DFT results

According to AM05, monoclinic Ca2CdC3N6 [C2/m, #12] has an energy relative to the composition-weighted average of CdCN2 and CaCN2 in their R-3m forms of 0.132 meV/atom.